Computed values

La4Ni3Sn4 (space group R3, rhombohedral); anisotropic Eliashberg theory in r2SCAN; superconducting temperature by anisotropic Eliashberg theory in r2SCAN: 3.8 K
TiTa2C3 (space group P-3m1, trigonal); anisotropic Eliashberg theory in r2SCAN; superconducting temperature by anisotropic Eliashberg theory in r2SCAN: 6.5 K